Simulation summary

[revTPSS] tetragonal bismuth titanium aluminum oxide (Bi2TiAlO6) in P4/mmm, external pressure of 9 GPa: density of states at the Fermi level = 0.285 states/eV per atom
[PET-OMat-S (machine-learned potential)] rhombohedral InGaPAs in R3m, -0.75% uniaxial deformation along [0001] (remark: without LO-TO splitting): highest zone-center phonon frequency = 306 cm⁻¹